DFT results

the reaction PtF6* + Si* → PtF5* + SiF* on Si-terminated PtSi(011) (axes b < a < c) by optB88-vdW//rev-vdW-DF2 (remark: this method puts whole depositions too far uphill) => reaction energy relative to isolated adsorbed species, without coadsorbate interactions -2.23 eV
amorphous TiO₂ with 4.1 OH/nm², reaction MoO2Cl2 → MoO2Cl* + Cl*, 1.46 nm² supercell by r2SCAN+rVV10 (remark: not checked against measurements; one patch of a glass that a learned potential made) => reaction energy to the adsorbed products, relative to the separated reactants -1.14 eV
AlH₂Cl(ads) → AlH₂(ads) + Cl(ads) on Al-terminated Al₃Ti(110) by optB88-vdW//rev-vdW-DF2 (remark: this method puts whole depositions too far uphill) => reaction energy relative to isolated adsorbed species, without coadsorbate interactions 0.31 eV
reaction SiI* → I* + Si* on Si-terminated TiSi(210) (axes b < c < a) by optB88-vdW//rev-vdW-DF2 (remark: not checked against measurements) => reaction energy relative to isolated adsorbed species, without coadsorbate interactions -0.20 eV